Computed values

We ran DFT (LDA) on V5Ge (Cmmm, no. 65) (at 5 GPa) and found that its density of states within about 0.2 eV of the Fermi energy is 0.883 states/eV per atom. We ran DFT-r2SCAN on NiAs-type AlP (P63/mmc) (at 2 GPa) and found that its density of states within about 0.2 eV of the Fermi energy is 0.120 states/eV per atom. We ran LDA (VWN) on antiperovskite Mn3ZnN and found that its density of states within about 0.2 eV of the Fermi energy is 1.300 states/eV per atom, its near-E_F spin polarization is -20.91 % and its largest local magnetic moment (spin contribution) is 2.251 μB. In the lab, Mn3ZnN (Pm-3m) shows an ordered moment of 1 μB (cubic, for Mn, 4.2 K, Mn II site). We ran DFT (LDA) on Nb6IrNi (Pm-3, no. 200) and found that its density of states within about 0.2 eV of the Fermi energy is 0.798 states/eV per atom. We ran BEEF-vdW on Ca4Ga2Al (R-3m) and found that its density of states within about 0.2 eV of the Fermi energy is 0.612 states/eV per atom. We ran DFT (LDA) on Sc3Sn (P6_3/mmc, no. 194) and found that its density of states within about 0.2 eV of the Fermi energy is 1.867 states/eV per atom. When V6Zn2C (I4/mmm, no. 139) is calculated with DFT-HSE06, the density of states within about 0.2 eV of the Fermi energy is 0.235 states/eV per atom. We ran LAK on RuNiMgGa (F-43m, no. 216) (on the lattice of RuNiZnGa) and found that its density of states within about 0.2 eV of the Fermi energy is 0.355 states/eV per atom, its mean Fermi velocity ⟨v_F⟩ is 6.336 10⁵ m/s and its largest local magnetic moment (spin contribution) is 0.000 μB. We ran DFT-PBEsol on Ga4PSb3 (R3m, no. 160) (on the lattice of Ga4PAs3) and found that its density of states within about 0.2 eV of the Fermi energy is 0.058 states/eV per atom. When Mo2Rh (I4/mmm, no. 139) is calculated with DFT-HSE06, the density of states within about 0.2 eV of the Fermi energy is 0.326 states/eV per atom and the mean Fermi velocity ⟨v_F⟩ is 8.331 10⁵ m/s. We ran DFT-PBEsol on LaZnAs (P6_3/mmc, no. 194) and found that its density of states within about 0.2 eV of the Fermi energy is 0.313 states/eV per atom, its Voigt–Reuss–Hill shear modulus is 42.76 GPa, its aggregate Young's modulus Y (VRH) is 108.6 GPa, its single-crystal elastic constant C11 is 128.8 GPa, its single-crystal elastic constant C12 is 65.32 GPa and its single-crystal elastic constant C13 is 53.24 GPa. We ran r2SCAN+SOC on Mo4AlPt3 (Amm2, no. 38) and found that its density of states within about 0.2 eV of the Fermi energy is 0.584 states/eV per atom.